Formula & Space group & Method & Mean density of states in a window of roughly ±0.2 eV centred on E$_{F}$ [states/eV per atom] \\
\hline
TiPtSi2 & Pmn21 & optB88-vdW & 0.427 \\